Simulation summary

When Li4NpZrN4 in P-3m1 is calculated with r²SCAN, the crystallographic density Dx is 6.30 g/cc, the ΔE vs. competing phases is 25 meV atom⁻¹ and the E_coh is 4.74 eV atom⁻¹.

When trigonal Be2FeN2 in P-3m1 is calculated with r²SCAN, the crystallographic density Dx is 4.47 g/cc, the ΔE vs. competing phases is 161 meV atom⁻¹, the E_coh is 5.06 eV atom⁻¹ and the electronic DOS g(EF) is 0.24 per eV per atom.

When rhombohedral BaSrPBr in R3m is calculated with r²SCAN, the crystallographic density Dx is 4.02 g/cc, the ΔE vs. competing phases is 7 meV atom⁻¹ and the E_coh is 3.97 eV atom⁻¹.

When rhombohedral La2ZnTiO6 in R-3 is calculated with r²SCAN, the crystallographic density Dx is 6.59 g/cc, the ΔE vs. competing phases is 10 meV atom⁻¹ and the E_coh is 6.37 eV atom⁻¹.

We ran r²SCAN+D4 on Cd2As3I in C2/c and found that its crystallographic density Dx is 5.96 g/cc and its ΔE vs. competing phases is -17 meV atom⁻¹.

When NaReO4 in I41/a is calculated with r²SCAN+rVV10, the crystallographic density Dx is 5.68 g/cc, the ΔE vs. competing phases is -191 meV atom⁻¹ and the E_coh is 5.42 eV atom⁻¹. In experiments on NaReO4 (I41/a), the density is 5.24 g/cm³.

When monoclinic CaBeSiO4 in Cc is calculated with GGA-PBE, the crystallographic density Dx is 2.96 g/cc and the E_coh is 6.16 eV atom⁻¹.

When trigonal LaNi5H6 in P3m1 is calculated with r²SCAN, the crystallographic density Dx is 7.04 g/cc, the ΔE vs. competing phases is 110 meV atom⁻¹, the E_coh is 3.67 eV atom⁻¹ and the electronic DOS g(EF) is 0.37 per eV per atom. Experimentally, LaNi5H6 (phase not stated) has a density of 6.43 g/cm³.

When orthorhombic CsNaPt in Pnma is calculated with GGA-PBE, the crystallographic density Dx is 6.09 g/cc, the ΔE vs. competing phases is 160 meV atom⁻¹ and the E_coh is 2.47 eV atom⁻¹.

We ran r²SCAN on tetragonal MoFe3GaAl in P4/nmm and found that its crystallographic density Dx is 7.73 g/cc, its ΔE vs. competing phases is 130 meV atom⁻¹, its E_coh is 4.41 eV atom⁻¹ and its electronic DOS g(EF) is 0.61 per eV per atom.

We ran r²SCAN+U on Rb2LiCrF6 in Fm-3m and found that its crystallographic density Dx is 4.20 g/cc.

When monoclinic Cs3AlCl6 in C2/m is calculated with r²SCAN+rVV10, the crystallographic density Dx is 3.09 g/cc and the E_coh is 3.54 eV atom⁻¹.

When orthorhombic CaAu2Ga in Cmcm is calculated with r²SCAN, the crystallographic density Dx is 10.46 g/cc, the E_coh is 3.60 eV atom⁻¹ and the electronic DOS g(EF) is 0.37 per eV per atom.

When BaBe2SiAs in I4mm is calculated with GGA-PBE, the crystallographic density Dx is 4.39 g/cc, the E_coh is 3.67 eV atom⁻¹ and the electronic DOS g(EF) is 0.23 per eV per atom.

We ran GGA-PBE on TaRhSi in Pnma and found that its crystallographic density Dx is 11.71 g/cc, its E_coh is 6.98 eV atom⁻¹ and its electronic DOS g(EF) is 0.20 per eV per atom.

We ran r²SCAN on YbBi2O4Cl in P4/mmm and found that its crystallographic density Dx is 8.71 g/cc, its ΔE vs. competing phases is -77 meV atom⁻¹ and its E_coh is 4.51 eV atom⁻¹.

When monoclinic BaCrF6 in C2/m is calculated with r²SCAN+U, the crystallographic density Dx is 4.53 g/cc and the ΔE vs. competing phases is -89 meV atom⁻¹.

When rhombohedral V2Ni3Pt3 in R-3m is calculated with r²SCAN, the crystallographic density Dx is 13.61 g/cc, the ΔE vs. competing phases is 72 meV atom⁻¹, the E_coh is 5.37 eV atom⁻¹ and the electronic DOS g(EF) is 1.09 per eV per atom.

We ran r²SCAN on tetragonal MgRuInSn in P42nm (without spin polarization) and found that its crystallographic density Dx is 6.92 g/cc, its E_coh is 3.66 eV atom⁻¹ and its electronic DOS g(EF) is 0.284 per eV per atom.

When LiMgC2N in P63mc is calculated with r²SCAN+rVV10, the crystallographic density Dx is 2.23 g/cc, the ΔE vs. competing phases is 205 meV atom⁻¹ and the E_coh is 5.01 eV atom⁻¹.

When monoclinic Mn3Fe8AlS16 in Pm is calculated with r²SCAN, the crystallographic density Dx is 3.83 g/cc, the ΔE vs. competing phases is 23 meV atom⁻¹, the E_coh is 4.21 eV atom⁻¹ and the electronic DOS g(EF) is 0.39 per eV per atom.

We ran r²SCAN on double perovskite Ca2FeWO6 in P21/c and found that its crystallographic density Dx is 5.94 g/cc, its ΔE vs. competing phases is 17 meV atom⁻¹, its E_coh is 6.05 eV atom⁻¹ and its electronic DOS g(EF) is 0.10 per eV per atom.

When hexagonal TiVP in P-62m is calculated with r²SCAN, the crystallographic density Dx is 5.26 g/cc, the ΔE vs. competing phases is 69 meV atom⁻¹, the E_coh is 5.36 eV atom⁻¹ and the electronic DOS g(EF) is 0.31 per eV per atom.

When trigonal BaMg2P2 in P-3m1 is calculated with r²SCAN, the crystallographic density Dx is 3.28 g/cc, the ΔE vs. competing phases is -116 meV atom⁻¹ and the E_coh is 3.58 eV atom⁻¹.